DFT results

| Compound | Symmetry | System | Theory | Remark | Result | expt. |
|---|---|---|---|---|---|---|
| MgCdZnS3 | P6_3mc | - | PBEsol | - | calculated direct gap E_g,dir 1.699 eV | - |
| LiRh2Si | Immm | - | r2SCAN+rVV10 | - | cell volume per atom 11.7 Å^3/atom | - |
| KAuC2 | P4_2/mmc | -2.4% biaxial strain in the (001) plane | r2SCAN | - | strain along the (001) plane normal 1.746 % | - |
| CaZn3Te4 | P-4m2 | - | r2SCAN | - | harmonic average of the effective mass of holes over crystal directions 0.715 m₀ | - |
| LaCuAl | P-62m | - | HSE06 | - | calculated electronic band gap 0.00 eV | - |
| Te2O2I7F | P1 | - | mTASK | doubtful | electron effective mass m* 0.65 m₀ | - |
| Sr3PdAl3Ge2 | P-62m | - | MACE-MPA-0 (machine-learned potential) | - | bulk modulus B 49 GPa | - |
| chalcopyrite AgGaSe2 | I-42d | +1.6% uniaxial strain along [110] | r2SCAN | - | calculated direct gap E_g,dir 0.842 eV | unstrained AgGaSe2 (chalcopyrite, I-42d): band gap 1.8 eV (298 K) |